First-principles data

1. indium aluminum arsenide In₃AlAs₄ (space group Pmmm, orthorhombic): PBE DOS near E_F (about ±0.2 eV) 0.367 states/eV per atom
2. tungsten molybdenum oxide WMoO₅ (space group I4mm, tetragonal): PBE DOS near E_F (about ±0.2 eV) 0.403 states/eV per atom
3. intermetallic FePt (space group R3̄m, rhombohedral): LDA (VWN) DOS near E_F (about ±0.2 eV) 0.800 states/eV per atom, average Fermi velocity 4.270 10⁵ m/s, spin polarisation near the Fermi level -46.13 %, maximum spin magnetic moment on a single atom 2.832 μ_B; vs measured: FePt (CuAuI type, P4/mmm): ordered moment 2.8 μB (for Fe, 300 K, ordered, moment parallel to c, neutron diffraction)
4. Ga2PC2 (space group I4/mmm): LDA DOS near E_F (about ±0.2 eV) 0.357 states/eV per atom
5. GdRu2 (space group Fd-3m), -2.4% biaxial strain in the (001) plane: LDA DOS near E_F (about ±0.2 eV) 1.092 states/eV per atom, spin polarisation near the Fermi level 8.73 %, maximum spin magnetic moment on a single atom 6.782 μ_B, strain-induced change in total energy 6.178 meV per atom, mean biaxial stress (tension positive) -2.382 GPa
6. Au₂As₂S₃TeSe₂ (space group Cm, monoclinic): r2SCAN DOS near E_F (about ±0.2 eV) 0.358 states/eV per atom
7. hafnium titanium nitride HfTiN₂ (space group Pmmn, orthorhombic), -1% (001) biaxial strain: PBEsol DOS near E_F (about ±0.2 eV) 0.364 states/eV per atom
8. rock salt HfC (space group Fm3̄m, cubic), uniaxial strain ε = -2% along [001]: PBE DOS near E_F (about ±0.2 eV) 0.140 states/eV per atom, strain-induced change in total energy 8.000 meV per atom, longitudinal stress in uniaxial tension (+) or compression (−) -10.54 GPa
9. TaNbN (space group P4/nmm): PBE DOS near E_F (about ±0.2 eV) 0.574 states/eV per atom
10. intermetallic MoCo₂ (space group Fd3̄m, cubic), lattice parameters set to NbCo₂ values: PBEsol DOS near E_F (about ±0.2 eV) 1.608 states/eV per atom, spin polarisation near the Fermi level -32.37 %, Hill shear modulus 112.6 GPa, E_VRH 288.0 GPa, elastic tensor component C11 360.5 GPa, elastic tensor component C12 145.9 GPa
11. cobalt nickel silicide CoNiSi₂ (space group P4/mmm, tetragonal), lattice parameters set to CoPdSi₂ values: PBEsol DOS near E_F (about ±0.2 eV) 0.636 states/eV per atom, average Fermi velocity 3.825 10⁵ m/s, spin polarisation near the Fermi level -35.18 %, maximum spin magnetic moment on a single atom 0.431 μ_B
12. Au3Cu3Sn2 (space group Amm2): PBEsol DOS near E_F (about ±0.2 eV) 0.271 states/eV per atom
13. intermetallic HfWFe₂ (space group Pmmm, orthorhombic), lattice parameters set to HfWRu₂ values: PBE DOS near E_F (about ±0.2 eV) 0.993 states/eV per atom, average Fermi velocity 2.689 10⁵ m/s, spin polarisation near the Fermi level 37.96 %, maximum spin magnetic moment on a single atom 1.417 μ_B
14. intermetallic AlCu (space group Pm3̄m, cubic), initialized in the CsCl-type phase: WC DOS near E_F (about ±0.2 eV) 0.312 states/eV per atom, average Fermi velocity 9.105 10⁵ m/s
15. intermetallic NiAl (space group C2/m, monoclinic), -1% (010) biaxial strain: LDA DOS near E_F (about ±0.2 eV) 0.504 states/eV per atom, strain-induced change in total energy 1.976 meV per atom, mean biaxial stress (tension positive) -2.793 GPa
16. palladium nickel silicide PdNi₃Si₄ (space group Amm2, orthorhombic): PBEsol DOS near E_F (about ±0.2 eV) 0.276 states/eV per atom